First-principles data

[DFT-r2SCAN] rhombohedral Pd3Ir2 (10-11) (R-3m), 9.4 Å thick layer: electronic density of states near the Fermi level (within about 0.2 eV) = 1.316 states/eV per atom
[BEEF-vdW] orthorhombic In4PtSr (110) (Cmcm), 13.2 Å thick layer: electronic density of states near the Fermi level (within about 0.2 eV) = 0.446 states/eV per atom
[vdW-DF3-opt1] Zr2Ta2MoC5 (Imm2), (010) surface, 9.0 Å film: electronic density of states near the Fermi level (within about 0.2 eV) = 0.337 states/eV per atom
[DFT-r2SCAN] orthorhombic Ga2Zn2Hf (Cmcm): electronic density of states near the Fermi level (within about 0.2 eV) = 0.298 states/eV per atom
[HISS] orthorhombic NiWSi (001) (Pnma), 13.9 Å thick layer: electronic density of states near the Fermi level (within about 0.2 eV) = 0.354 states/eV per atom
[DFT-HSE06] orthorhombic Mo3TaTi (010) (Fmm2), 6.8 Å thick layer (remark: doubtful: the average over energy may be far from the value at the Fermi level itself, and can even change the other way): electronic density of states near the Fermi level (within about 0.2 eV) = 0.762 states/eV per atom
[DFT-PBEsol] Cu4Ni, (110) thin film, film thickness ~8 Å, {210}-oriented with respect to the parent cubic axes, Co in place of the outermost Cu: electronic density of states near the Fermi level (within about 0.2 eV) = 1.216 states/eV per atom, spin polarisation in the vicinity of the Fermi level = -68.79 %, maximum local spin moment = 1.925 Bohr magnetons
[v2-sregTM] tetragonal Zn4CoHf5 (110) (P4/mmm), 9.1 Å thick layer: electronic density of states near the Fermi level (within about 0.2 eV) = 0.872 states/eV per atom
[MVS] monoclinic Nb3Hf2C2N3 (100) (C2/m), 18.4 Å thick layer: electronic density of states near the Fermi level (within about 0.2 eV) = 0.385 states/eV per atom
[DFT-HSE06] rhombohedral NiPt2Co (11-20) (R-3m), 8.0 Å thick layer: electronic density of states near the Fermi level (within about 0.2 eV) = 0.287 states/eV per atom, spin polarisation in the vicinity of the Fermi level = -41.46 %, maximum local spin moment = 2.445 Bohr magnetons
[DFT-HSE06] tetragonal AuNb8 (100) (I4/mmm), 14.5 Å thick layer: electronic density of states near the Fermi level (within about 0.2 eV) = 0.824 states/eV per atom
[LDA+U] cubic SnAuTm (110) (F-43m), 4.7 Å thick layer: electronic density of states near the Fermi level (within about 0.2 eV) = 0.942 states/eV per atom, spin polarisation in the vicinity of the Fermi level = -2.93 %, maximum local spin moment = 1.012 Bohr magnetons
[DFT-HSE06] cubic Ti3Sb (Pm-3m): electronic density of states near the Fermi level (within about 0.2 eV) = 0.758 states/eV per atom, mean carrier speed at the Fermi energy = 4.236 10⁵ m/s
[DFT-r2SCAN] tetragonal Ir5MoV4 (P4/mmm): electronic density of states near the Fermi level (within about 0.2 eV) = 0.927 states/eV per atom
[DFT-HSE06] Zn3Cu2Au4, (001) thin film, around 12 Å in thickness, indices relative to the ordered structure's axes, outermost Au exchanged for Ag: electronic density of states near the Fermi level (within about 0.2 eV) = 0.228 states/eV per atom
[DFT-HSE06] tetragonal CuHfSi2 (100) (P4/nmm), 5.5 Å thick layer: electronic density of states near the Fermi level (within about 0.2 eV) = 0.381 states/eV per atom
[DFT (LDA)] tetragonal AlCuIrRu (P4mm): electronic density of states near the Fermi level (within about 0.2 eV) = 0.867 states/eV per atom, mean carrier speed at the Fermi energy = 2.739 10⁵ m/s
[HISS+SOC] tetragonal SnAg2 (100) (I4/mmm), 7.3 Å thick layer: electronic density of states near the Fermi level (within about 0.2 eV) = 0.352 states/eV per atom
[DFT-HSE06] monoclinic Pd3Pt2Fe4 (001) (C2/m), 15.3 Å thick layer: electronic density of states near the Fermi level (within about 0.2 eV) = 0.370 states/eV per atom, spin polarisation in the vicinity of the Fermi level = -37.77 %, maximum local spin moment = 3.609 Bohr magnetons
[DFT-HSE06] tetragonal Au4LaBa (100) (I-4m2), 4.2 Å thick layer: electronic density of states near the Fermi level (within about 0.2 eV) = 0.494 states/eV per atom
[DFT-PBEsol] hexagonal AlPdTi (10-10) (P63/mmc), 7.7 Å thick layer: electronic density of states near the Fermi level (within about 0.2 eV) = 1.048 states/eV per atom
[rev-vdW-DF2] HfVS2Te2 (P2/m), sheet, 2 layers: electronic density of states near the Fermi level (within about 0.2 eV) = 0.629 states/eV per atom, spin polarisation in the vicinity of the Fermi level = 62.77 %, maximum local spin moment = 1.231 Bohr magnetons
[DFT-r2SCAN] hexagonal Ni3SrGe2 (10-10) (P63/mmc), 10.4 Å thick layer: electronic density of states near the Fermi level (within about 0.2 eV) = 0.751 states/eV per atom
[DFT-HSE06] cubic Ga4Cu4Ca3 (100) (I-43m), 11.2 Å thick layer: electronic density of states near the Fermi level (within about 0.2 eV) = 0.507 states/eV per atom